Computed values

* dissociation of adsorbed (CH3)2NNH2 into adsorbed CH3N(CH2)NH2 and H on CH2CHCH2-precovered Ru(0001) (2.9 CH2CHCH2 per nm²), simulation cell of 1.02 nm² in the surface plane: RPBE//rev-vdW-DF2 ΔΔE_TS (covered − clean, each vs. gas phase) 1.32 eV
* the reaction CH3OH* → CH3* + OH* on Ir(211) precovered with 1.6 acac per nm², 1.82 nm² cell, acac: acetylacetonate: RPBE//rev-vdW-DF2 (remark: the layer has a lower arrangement that the search missed; the barrier may be too high, as the path starts above the reactants' lowest state; the search may have missed a lower arrangement of the layer; the clean surface's cell may differ in width) ΔΔE_TS (covered − clean, each vs. gas phase) 0.04 eV